Calculated properties

HISS run on Sc4RuPd3(110) slab (space group P4/mmm, tetragonal), film thickness 9.1 Å finished: computed band gap = 0.00 eV
optPBE-vdW run on SnTe2(0001) slab (space group P-3m1, trigonal), film thickness 11.3 Å finished: work function = 5.21 eV
r2SCAN meta-GGA run on Cr5MnSi2 (space group P-4m2, tetragonal), neutral manganese vacancy, simulation box of 32 atoms finished: mean outward shift of the defect site's first shell of neighbours = -0.021 Å, largest shift of a host atom = 0.084 Å
SevenNet-0 (machine-learned potential) run on ordered In0.25Ga0.5Al0.25As (space group Pmm2, orthorhombic), neutral gallium vacancy (site 3 of 3), pure-element reservoirs, 32-atom supercell finished: formation energy = 1.93 eV
HSE06 hybrid DFT run on CrB4 (space group Pnnm), (001) surface, 4.2 Å film finished: magnetic moment = 0.39 μB per atom
r²SCAN+rVV10 run on YRu2GeSi(100) slab (space group I4mm, tetragonal), film thickness 4.2 Å finished: work function = 4.46 eV
DFT (PBEsol) run on ordered Zr0.5Ti0.5NiGe (space group P-4m2, tetragonal) finished: shear modulus (Hill average) = 87.84 GPa, Young's modulus (Hill average) = 221.7 GPa, energy of mixing from TiNiGe and ZrNiGe in the F-43m structure = 19.44 meV/atom, Poisson's ratio (Hill average) = 0.262, longitudinal speed of sound in a polycrystal = 6.170 km/s, transverse speed of sound in a polycrystal = 3.505 km/s
DFT (PBEsol) run on ordered Zr0.75Ti0.25S2, neutral sulfur vacancy (next to 1 Ti and 2 Zr) in a sheet, pure-element reservoirs, 36-atom supercell (remark: doubtful) finished: formation energy = 2.12 eV
DFT (PBEsol) run on TlCdInBr6, (11-20)-oriented film, thickness of about 10 Å, with substitution of the outermost Br by Cl finished: mean distance to the nearest neighbour = 2.627 Å, height between the outermost atoms = 10.43 Å, distance from a replaced site to the nearest atom of the rest of the film = 2.399 Å
DFT-LDA run on Sr3NBi (space group Pm-3m) finished: shear modulus (Hill average) = 43.65 GPa, Young's modulus (Hill average) = 103.1 GPa, elastic constant C11 = 115.1 GPa, elastic constant C12 = 23.38 GPa, elastic constant C44 = 42.24 GPa, Poisson's ratio (Hill average) = 0.181
MS-B86bl run on Ir2ZnGa (space group Fm-3m, cubic), neutral gallium vacancy, simulation box of 32 atoms (remark: doubtful) finished: density of states within about 0.4 eV of the Fermi level = 0.492 states/eV per atom
DFT (PBEsol) run on Ca2Ni3CuGa4 (space group P-4m2, tetragonal), neutral nickel vacancy (4-fold site), simulation box of 30 atoms finished: density of states within about 0.4 eV of the Fermi level = 0.551 states/eV per atom
HSE06 hybrid DFT run on CoPtSe4, Al substituting for Co in a sheet, 1 in 6 finished: substitution energy = -1.20 eV
PBEsol+D3(BJ) run on ordered Cs0.5Rb0.5CdSb0.5As0.5 (space group Imm2, orthorhombic) (remark: doubtful: it includes the strain energy of another functional's geometry) finished: energy of mixing from CsRbCd2Sb2 and CsRbCd2As2 in the P4mm structure = 10.97 meV/atom
r2SCAN meta-GGA run on CaHgO2 (space group P63/mmc), (11-20) surface, 3.6 Å film finished: mean distance to the nearest neighbour = 2.011 Å, distance between the film's outermost nuclei = 1.954 Å, shortest distance between two atoms = 1.946 Å
r²SCAN+rVV10 run on MgZn2-type HfMn2, zirconium replacing hafnium, 1-in-12 replacement finished: density of states within about 0.4 eV of the Fermi level = 0.768 states/eV per atom, spin polarisation near the Fermi level = -25.54 %, net spin moment of the cell = 59.02 μB, largest spin moment on one atom = 3.264 μB